Sr2CN2ClBr [#8], S_{Cl}, 1 in every 6 substituted by WC => net μ_spin per cell 1 μB, largest on-site spin moment 0.795 μB